First-principles data

formula & symmetry & case & theory & remark & equilibrium E_a for Mo-vacancy-assisted diffusion from the ground-state site, Mo-rich [eV] & equilibrium activation energy for diffusion by the Mo vacancy mechanism, relative to its most stable site (Si-rich limit) [eV] \\
\hline
Mo3Si & Pm-3n, No. 223 & Ti dissolved, rich limits from the elemental reference phases or the onset of spontaneous vacancy formation, neglecting secondary compound phases & DFT-r2SCAN & this method missed its lab check & 5.51 & 5.07 \\